1. NbSiC2 (P63mc), neutral Si vacancy, 32-atom cell, from the pure elements: PBEsol formation energy 4.6 eV
2. stannite-type CuZn2GaS4, neutral S vacancy (VS), 32-atom cell, from the pure elements: LDA (remark: doubtful: it includes the strain energy of another functional's geometry) formation energy 3.8 eV
3. InGaAl2Se6 (indium gallium aluminum selenide) (#1), neutral Se vacancy (VSe) (site 2 of 6), 30-atom cell, from the pure elements: PBE (remark: doubtful: it includes the strain energy of another functional's geometry) formation energy 1.2 eV
4. W2NiAl5 (P4/mmm), neutral W vacancy (next to 12 Al), 32-atom cell, from the pure elements: PBEsol formation energy 0.2 eV
5. CdZnIn4O8 (cadmium zinc indium oxide) (#216), neutral Zn antisite on the In site (ZnIn), 28-atom cell, from the pure elements: PBE formation energy 2.2 eV
6. silica (#33), neutral O vacancy (VO) (site 1 of 2), 24-atom cell, Si-rich: PBEsol (remark: doubtful: it includes the strain energy of another functional's geometry) formation energy 0.9 eV
7. NbWSSe3 (P3m1), neutral S interstitial, 24-atom cell, from the pure elements: PBE (remark: doubtful: it includes the strain energy of another functional's geometry) formation energy 2.7 eV
8. Ba2PbTiO6 (Fm-3m), neutral Pb-on-Ba antisite, 30-atom cell, from the pure elements: r2SCAN (remark: doubtful: it includes the strain energy of another functional's geometry) formation energy 4.4 eV
9. 9R-ZnS (R3m), neutral S vacancy (site 1 of 3), 24-atom cell, S-rich: SevenNet-0 (machine-learned potential) formation energy 4.0 eV
10. Ti2SiGe (#10), neutral Ge vacancy (VGe), 24-atom cell, from the pure elements: SevenNet-l3i5 (machine-learned potential) formation energy 1.2 eV
11. rock-salt zirconium nitride (#225), neutral Zr vacancy (VZr), 32-atom cell, Zr-rich: PET-OMat-S (machine-learned potential) formation energy 3.0 eV
12. Heusler NbRu2Al, neutral Nb antisite on the Al site (NbAl), 32-atom cell, from the pure elements: PBEsol (remark: doubtful: it includes the strain energy of another functional's geometry) formation energy 1.8 eV